Task: estimate the r²SCAN result for nickel incorporated on the cobalt sublattice in Ca$_2$CoC$_2$N$_2$ (C2/c) (substitution level 1/4).
Answer: a-axis lattice constant 10.96 angstrom, lattice parameter b 7.294 angstrom, cell length c 4.913 angstrom, avg. dopant–NN distance (4 neighbors) 1.958 angstrom and ΔV/V (per-atom volumes) 0.285 %

Task: estimate the r²SCAN result for ordered HgS$_{0.1}$Se$_{0.1}$Te$_{0.8}$ (P1).
Answer: a-axis lattice constant 4.577 angstrom, lattice parameter b 7.936 angstrom and cell length c 18.85 angstrom

Q: What does r²SCAN give for indium incorporated on the germanium sublattice in Sr$_2$ZrGeO$_6$ (Fm$\bar{3}$m) (substitution level 1/4)?
A: The a-axis lattice constant is 8.025 angstrom and the ΔV/V (per-atom volumes) is 3.839 %.

Q: What does HSE06+D3 give for Li$_2$HfCl$_6$ (lithium hexachlorohafnate) (R$\bar{3}$)?
A: The a-axis lattice constant is 6.316 angstrom, the cell length c is 18.00 angstrom, the calculated density is 3.246 g/cm³, the average nearest-neighbor distance is 2.469 angstrom and the average layer-to-layer distance is 5.999 angstrom.

Task: estimate the r²SCAN result for selenium incorporated on the oxygen sublattice (2-fold site) in AuAsO$_3$ (C2/m) (substitution level 1/24).
Answer: a-axis lattice constant 5.004 angstrom, lattice parameter b 8.558 angstrom, cell length c 6.330 angstrom, avg. dopant–NN distance (2 neighbors) 2.423 angstrom and ΔV/V (per-atom volumes) 2.275 %

Q: What does r²SCAN give for Ca substituting for Sb (6-fold site) in Sb4Te3 (R-3m) (1 in 16)?
A: The a-axis lattice constant is 4.312 angstrom, the avg. dopant–NN distance (6 neighbors) is 3.138 angstrom and the ΔV/V (per-atom volumes) is -0.300 %.

Task: estimate the r²SCAN result for Mg$_4$Sc$_5$Au (P4/mmm).
Answer: a-axis lattice constant 3.541 angstrom and cell length c 17.78 angstrom

Task: estimate the HSE result for ordered Mg$_{0.4}$Cd$_{0.6}$S$_{0.6}$Te$_{0.4}$ (R3m).
Answer: a-axis lattice constant 4.299 angstrom, cell length c 52.97 angstrom, calculated density 4.332 g/cm³, average nearest-neighbor distance 2.572 angstrom and minimum interatomic distance 2.447 angstrom

Q: What does r2SCAN+rVV10 give for TiMoSe$_2$Te$_2$ (P3m1)?
A: The a-axis lattice constant is 3.519 angstrom and the cell length c is 26.87 angstrom.

Task: estimate the r²SCAN result for copper incorporated on the zinc sublattice in ZnAl$_2$Se$_4$ (zinc aluminum selenide) (P$\bar{4}$2m) (substitution level 1/8).
Answer: a-axis lattice constant 5.433 angstrom, cell length c 5.664 angstrom, avg. dopant–NN distance (4 neighbors) 2.419 angstrom and ΔV/V (per-atom volumes) -0.186 %

Task: estimate the r²SCAN result for MgCoZn$_{12}$ (C2/m).
Answer: a-axis lattice constant 10.69 angstrom, lattice parameter b 7.155 angstrom, cell length c 5.355 angstrom, calculated density 7.229 g/cm³, average nearest-neighbor distance 2.568 angstrom and β (conventional cell) 103.4 deg

Q: What does r²SCAN give for Zr substituting for Hf in HfTi4C5 (R-3m) (1 in 4)?
A: The a-axis lattice constant is 3.114 angstrom, the cell length c is 38.02 angstrom, the avg. dopant–NN distance (6 neighbors) is 2.278 angstrom and the ΔV/V (per-atom volumes) is 0.264 %.